Compound	Case	Method	Remark	Result
clean Ge(001)-2×1	neutral S atom on Ge's site, 1.28 nm² cell	r²SCAN+rVV10	-	mean S–host bond length with S in the top atomic layer 2.43 Å; mean S–host bond distance with S in the 2nd atomic layer 2.49 Å; mean bond length of S to its host neighbors in the third layer, inter-row site 2.42 Å; mean nearest-neighbour S–host distance in the third atomic layer, below a dimer row 2.47 Å; mean bond length ⟨d(S–host)⟩ for S at a site in the 6th atomic layer 2.53 Å; mean nearest-neighbour S–host distance in the ninth atomic layer 2.53 Å
clean Si(001)-2×1, strained by +3.0% in its plane	reaction S (adatom) + Si (top layer) → S (top layer) + Si (adatom) (incorporation of an adatom), 2.51 nm² cell	r²SCAN+rVV10	a bare dimer is flat rather than buckled in some state; on this stretched face a flat dimer may be lower	d<sub>avg</sub>(S–host) for the S adatom's bonds 2.17 Å; average S–substrate bond length for S incorporated in the top layer 2.36 Å